First-principles data

gas-phase bond cleavage in HfCl3(OAc)⁻ yielding HfCl2(OAc) + Cl⁻ by ωB97M-V//ωB97X-D3(BJ) (remark: not checked against measurements) → D(0 K) 2.49 eV
Cu (space group Fm-3m), O-P pair (interstitial O and P on Cu's site), 108-site supercell by PBEsol on rescaled r²SCAN geometries (remark: not checked against measurements; only an order of magnitude, with no vibrational entropy) → equilibrium log₁₀[c_pair/(c_1 c_2)] in dilute solution at 100 °C (c_1 and c_2 for unpaired atoms, all concentrations per host atom) 7.6, equilibrium log₁₀[c_pair/(c_1 c_2)] in dilute solution at 400 °C (c_1 and c_2 for unpaired atoms, all concentrations per host atom) 4.6
Ni_6 cluster on the clean α-Al2O3(0001) surface, lowest-lying isomer found, unreacted with the support by rev-vdW-DF2 (remark: the same calculation in r2SCAN+rVV10 missed its lab check; the flat form isn't level) → energy gain per atom on clustering of isolated adatoms (positive if clustering is favorable) 1.63 eV, reaction energy for cluster(N) → cluster(N−1) + isolated adatom, all adsorbed 2.24 eV, formation energy per atom relative to the bulk metal 1.48 eV, energy to split into supported clusters of 4 and 2 atoms 2.20 eV, energy to split into supported clusters of 3 and 3 atoms 2.73 eV
second transition state in the aqueous oxidation of the Si-H bond of Si(SiH3)2F-H (a cluster model of silicon) by H2O2, 3 further explicit waters, etchant at 1 mol/L, multistep oxidation; at this point: H-O forms, Si-H breaks and O-O breaks by B3LYP-D4/C-PCM → Si–H(leaving group) distance 1.562 Å, magnitude of the imaginary wavenumber 630 1/cm